According to PBEsol+D3, Ba2Al4Si3Ge (space group P-4m2) has a density of states within about 0.2 eV of the Fermi energy of 0.362 states/eV per atom.